Simulation summary

According to AMSET in r²SCAN with spin-orbit coupling, PtI2 [C2/m] (temperature: 300, carriers: electrons, doping: 19) has an AMSET thermopower at n = 10¹⁹ cm⁻³ and T = 300 K of -328 uV/K. At the AMSET (r²SCAN's bands fitted to HSE06's, with spin-orbit coupling) level, Mg2GeO4 [Pnma] (temperature: 300, bands: hse06, carriers: electrons, doping: 19) shows an AMSET thermopower at n = 10¹⁹ cm⁻³ and T = 300 K of -157 uV/K. At the AMSET in r²SCAN level, RbInO2 [R-3m] (temperature: 300, carriers: electrons, doping: 19) shows an AMSET thermopower at n = 10¹⁹ cm⁻³ and T = 300 K of -136 uV/K.